At the r2SCAN meta-GGA level, the Zr11C10O2 (0001) surface (P-3m1) (slab: large) shows an adsorption energy of F by r2SCAN of 0.57 eV.

According to r2SCAN meta-GGA, the Pd3Cu (0001) surface (P-3m1) (slab: large) has an adsorption energy of F by r2SCAN of 0.38 eV.

At the r2SCAN meta-GGA level, the W4Pt2C3 (0001) surface (P63/mmc) (slab: large) shows an adsorption energy of F by r2SCAN of 0.13 eV.

At the r2SCAN meta-GGA level, the beta-MoB (111) surface (Cmcm) (slab: large) shows an adsorption energy of F by r2SCAN of -0.76 eV.

According to r2SCAN meta-GGA, the CaZrP2 (10-14) surface (R-3m) (slab: large) has an adsorption energy of F by r2SCAN of -0.84 eV.

According to r2SCAN meta-GGA, the ZrAg2Al5 (001) surface (P4mm) (slab: large) has an adsorption energy of F by r2SCAN of -0.20 eV.

According to r2SCAN meta-GGA, the RuCu2Al2 (001) surface (I4/mmm) (slab: large) has an adsorption energy of F by r2SCAN of -2.23 eV.

According to r2SCAN meta-GGA, the Mn5Al8 (40-1) surface (C2/m) has an adsorption energy of F by r2SCAN of -2.17 eV.

At the r2SCAN meta-GGA level, the CoPt3Sn4 (110) surface (Cmce) (slab: large) shows an adsorption energy of F by r2SCAN of -0.64 eV.

At the r2SCAN meta-GGA level, the Zr10Ta7C16O2 (0001) surface (P-3m1) (slab: large) shows an adsorption energy of F by r2SCAN of 0.64 eV.

At the r2SCAN meta-GGA level, the (001) surface of Ti2CuHg (P4/nmm) (slab: large) shows an adsorption energy of F by r2SCAN of 0.04 eV.

According to r2SCAN meta-GGA, the TiGeAs (001) surface (P4/nmm) (slab: large) has an adsorption energy of F by r2SCAN of -0.17 eV.